When the 180° domain wall on (110) in tetragonal KNbO3 (at -2% biaxial strain across the polar axis) is calculated with DFT-r2SCAN (remark: not checked against measurements; the path didn't fully converge), the activation energy per unit area for moving the entire domain wall one step is 174.8 mJ/m².
When adsorbed Al cluster of size n = 6 on Pt(111) is calculated with r2SCAN+rVV10 (remark: this method missed its lab check; reactions weren't searched for, so a lower one may exist), the energy of the configuration with broken surface bonds relative to the lowest-energy intact one is -1.55 eV.
When the band of the rock of NH2 bonded to Si (mixed with the motion of the slab's own bonds; Si-N stretch of NH2 bonded to Si; 9 modes per cell) on α-cristobalite SiO<sub>2</sub>(101) surface with 4.9 NH<sub>2</sub>/nm² (1.6 nm² surface cell) is calculated with r2SCAN+rVV10 (remark: one of several forms of this termination), the band composition (share of the assigned motion) is 69 %.
We ran DFT-HSE06 on dual cation-doped m-ZrO<sub>2</sub> (P21/c) with La on 6.25% and Ce on 3.12% of cation sites and charge-compensating vacancies on 1.56% of O sites (fully relaxed, single Zr<sub>29</sub>La<sub>2</sub>CeO<sub>63</sub> SQS) (remark: not checked against measurements) and found that its calculated band gap (counting any defect levels) is 3.79 eV.
When rutile TiO<sub>2</sub> codoped with 1 Al_Ti and 1 P_Ti per 16 f.u. (most stable configuration found, fully relaxed cell, P1 symmetry, parent rutile axes a ≤ b, monodomain response at 0 K and fixed strain) is calculated with DFT-PBEsol (remark: the same calculation in r2SCAN+rVV10 missed its lab check; the rutile cell can't hold a distortion that may lower it; the cell is polar, so this may be a frozen ferroelectric's response; undoped rutile TiO2 comes out much too soft), the orientationally averaged static dielectric constant is 156, the static k-value in the a direction is 121, the ε<sub>b</sub>(0) is 124 and the c-axis static κ is 221.
We ran r2SCAN-D4//ωB97X-D3(BJ) on O-atom loss on electron ionization of gaseous ReO(NH<sub>2</sub>) (products: Re(NH<sub>2</sub>)⁺ + O + 2 e⁻) (remark: not checked against measurements) and found that its thermodynamic threshold energy at 0 K is 14.14 eV.
When interstitial Y in diamond cubic Si (Fd-3m) (charge +2, spin 1/2, about C3v symmetry) is calculated with r2SCAN on HSE06 geometries, the spin population summed over all Si atoms is 0.83 electrons and the spin population summed over all Y atoms is 0.17 electrons.
We ran DFT-r2SCAN on La-doped wurtzite AlN with La on 16.7% of cation sites, confined to alternate (0001) planes (σ = 0, Al<sub>40</sub>La<sub>8</sub>N<sub>48</sub> supercell) and found that its ε<sub>11</sub>^S (static, ⊥ c) is 11.57 and its c-axis static dielectric constant, strain-clamped is 11.65.